Task: estimate the r2SCAN with semicore states result for an O atom (bonded to 1 In and 2 Ga at 1.88 to 2.05 Å) in amorphous indium gallium zinc oxide with an atomic ratio of In:Ga:Zn = 2:3:1 (quenched, defect-free, sample ID 2) (remark: such values missed their lab check; a learned potential made the glass).
Answer: ¹⁷O C_Q 6.58 MHz

Task: estimate the r2SCAN+rVV10 with HSE06 band edges result for a lithium-for-molybdenum substitution in molybdenite (molybdenum disulfide) (space group P63/mmc).
Answer: (0/−1) defect level above the top of the valence band 0.29 eV and (0/−1) defect level below the bottom of the conduction band 1.19 eV